{"compound": "Cs2ThBr5I", "space_group": "I4mm", "method": "optB88-vdW", "theoretical band gap [eV]": 3.55}
{"compound": "cubic Mg3HgSe4", "space_group": "No. 215", "system": "(111)-plane biaxial strain: +0.8%", "method": "PBEsol+D3(BJ)", "theoretical band gap [eV]": 1.50}
{"compound": "orthorhombic LaPd4Pt", "space_group": "No. 65", "method": "HSE06", "theoretical band gap [eV]": 0.00}
{"compound": "rutile GeO2", "method": "DD-RSH-CAM", "theoretical band gap [eV]": 5.41, "observed": "optical gap 5.35 eV (rutile, direct-allowed transition)"}
{"compound": "tetragonal Sc3InN4", "space_group": "No. 139", "method": "PBEsol", "theoretical band gap [eV]": 0.50}
{"compound": "monoclinic Ba2Sb2O5", "space_group": "No. 14", "method": "HSE06", "theoretical band gap [eV]": 2.81}
{"compound": "N2O", "space_group": "Pnma", "system": "at 2 GPa", "method": "evGW0@PBEsol", "theoretical band gap [eV]": 10.65}
{"compound": "monoclinic Ca2ICl3", "space_group": "No. 8", "method": "r2SCAN", "theoretical band gap [eV]": 4.54}
{"compound": "ScZrRuFe", "space_group": "F-43m", "system": "-0.75% biaxial strain in the (001) plane", "method": "HSE06", "theoretical band gap [eV]": 0.00}
{"compound": "tetragonal GeSi3", "space_group": "No. 122", "system": "ε_[100] = -1.5%, uniaxial", "method": "GFN1-xTB (tight binding)", "theoretical band gap [eV]": 0.25}
{"compound": "orthorhombic Sc2NiAs", "space_group": "No. 38", "system": "(001)-plane biaxial strain: -2%", "method": "SCAN+rVV10", "theoretical band gap [eV]": 0.00}
{"compound": "zinc-blende MgSe", "space_group": "F-43m", "method": "TPSSh", "theoretical band gap [eV]": 3.54, "observed": "band gap 4.05 eV (zinc blende, 300 K)"}